Calculated properties

rev-vdW-DF2 gives the reaction SiH3Cl* → SiH2Cl* + H* on Co/Si-terminated CoSi(100) precovered with 13.7 Si per nm² (1.17 nm² cell) (remark: not checked against measurements) a surface reaction energy ΔE, each adsorbate in its own cell of -0.96 eV.